Computed values

r2SCAN meta-GGA gives In at a substitutional site paired with P at a substitutional site in Ge-I (experimental lattice constants, q = 0, C_3v point group) an average P–Ge bond length (3 bonds of the defect P, 64-site supercell, single k-point) of 2.390 Å and a total magnetic moment (spin contribution) of 0 μ_B.